DFT results

r2SCAN+rVV10 gives PtSe2 on SnS a binding energy of 19.63 meV/Å², a spacing of 3.257 Å and an interface dipole of 0.264 eV.